First-principles data

Compound	Space group	Functional	Remark	Formation energy [eV per atom]
AuCu2SiS4	I-42m	r2SCAN+SOC	doubtful: it includes the strain energy of another functional's geometry	-0.43
GeSi<sub>5</sub>	P2<sub>1</sub>/m	r2SCAN+rVV10	-	0.01
Sc<sub>4</sub>BBr<sub>3</sub>Cl<sub>2</sub>	C2/m	GGA-PBEsol	-	-1.61
RhPd<sub>5</sub>	P4/mmm	SevenNet-0 (machine-learned potential)	-	0.03
Hf<sub>3</sub>CP	Cmcm	r2SCAN+SOC	doubtful: it includes the strain energy of another functional's geometry	-1.16
RuSn2	I4/mcm	SevenNet-l3i5 (machine-learned potential)	-	-0.18
Sr3Ca3As4P2	P-62m	HSE	-	-1.19
YAg<sub>2</sub>GaAl	P4/nmm	PET-OMAD-S (machine-learned potential)	-	-0.40
Ca<sub>2</sub>MgV<sub>2</sub>O<sub>8</sub>	R-3m	GGA-PBEsol	-	-2.74
Pt<sub>9</sub>Ag<sub>2</sub>Au<sub>4</sub>	P-1	r²SCAN	doubtful: it includes the strain energy of another functional's geometry	0.01
LaCrAs<sub>2</sub>	R-3m	GGA-PBEsol	-	-0.76
Zr<sub>3</sub>Au<sub>2</sub>Zn<sub>4</sub>	C2/m	PET-OMat-S (machine-learned potential)	-	-0.43
BaCoF<sub>6</sub>	R-3m	MS0	doubtful: it includes the strain energy of another functional's geometry	-2.53
Ti<sub>3</sub>Pt<sub>2</sub>NiGe<sub>3</sub>	P3m1	SOGGA	doubtful: it includes the strain energy of another functional's geometry	-0.81
Mn<sub>2</sub>Pt<sub>2</sub>Ni<sub>7</sub>	C2/m	r²SCAN	-	-0.14
Ti<sub>3</sub>TaGa<sub>2</sub>C<sub>2</sub>	P3m1	HSE	doubtful: it includes the strain energy of another functional's geometry	-0.87